Calculated properties

compound  symmetry  system  method  remark  result
francium vanadium nitride (FrVN$_2$)  Fd$\bar{3}$m  Nb dopant on a vanadium site, 1 in 8  HSE06 hybrid DFT  -  lattice constant a 8.390 Å; average of the 4 shortest interatomic distances from the doping site 1.923 Å; volume change per atom 2.469 %
Ag$_2$Cu$_2$TeO$_6$  -  film, in (010) orientation,, about 9 Å thick (on the ordered crystal's own axes)  DFT (PBEsol)  not the ground state  lattice constant a 5.585 Å; cell parameter along the b axis 6.167 Å; ⟨d$_{NN}$⟩ 2.004 Å; separation of the outermost nuclei along the surface normal 6.947 Å
ordered Ga$_{0.875}$Al$_{0.125}$P$_{0.375}$As$_{0.625}$  Cm  Bi dopant on an As site (site 4 of 5), 1 in 10  r2SCAN meta-GGA  -  lattice constant a 13.20 Å; cell parameter along the b axis 3.983 Å; c-axis length 13.78 Å; average of the 4 shortest interatomic distances from the doping site 2.628 Å; volume change per atom 2.203 %
manganese gallium germanide (MnGaGe)  P4/nmm  Zr dopant on a Mn site, 12.5% Zr  r2SCAN meta-GGA  -  lattice constant a 4.054 Å; c-axis length 6.018 Å; average of the 12 shortest interatomic distances from the doping site 2.820 Å; volume change per atom 4.092 %
Fe-Pt-Ni compound Fe$_3$Pt$_2$Ni  C2/m  -  DFT (PBEsol)  -  lattice constant a 12.88 Å; cell parameter along the b axis 2.645 Å; c-axis length 4.499 Å; crystallographic density D$_x$ 13.42 g/cm³; ⟨d$_{NN}$⟩ 2.539 Å; β angle of the conventional unit cell 95.74 deg
Ca$_2$NI  P6$_3$/mmc  -  r2SCAN meta-GGA  -  lattice constant a 3.804 Å; c-axis length 14.52 Å
Hg3S2F2  I213  O substituting for F, 12.5% O  r2SCAN meta-GGA  -  lattice constant a 8.171 Å; average of the 3 shortest interatomic distances from the doping site 2.327 Å; volume change per atom -0.450 %
ordered Mg$_{0.25}$Zn$_{0.75}$Se$_{0.75}$Te$_{0.25}$  P3m1  -  r2SCAN meta-GGA  -  lattice constant a 4.135 Å; c-axis length 13.55 Å
potassium indium bismuth bromide (K$_2$InBiBr$_6$)  R3  -  r2SCAN meta-GGA  -  lattice constant a 8.067 Å; c-axis length 20.82 Å
tetragonal InTe  -  Hf dopant on an In site (10-fold site), 1 in 16  r2SCAN meta-GGA  -  lattice constant a 8.263 Å; c-axis length 7.389 Å
lithium magnesium chloride (Li$_2$MgCl$_4$)  Cmmm  -  r2SCAN meta-GGA  -  lattice constant a 7.238 Å; cell parameter along the b axis 10.29 Å; c-axis length 3.615 Å
MgZr12Al3  P4/mmm  Ge substituting for Al (site 1 of 2), 1 in 6  r2SCAN meta-GGA  -  lattice constant a 4.401 Å; c-axis length 17.53 Å; average of the 12 shortest interatomic distances from the doping site 3.083 Å; volume change per atom -0.409 %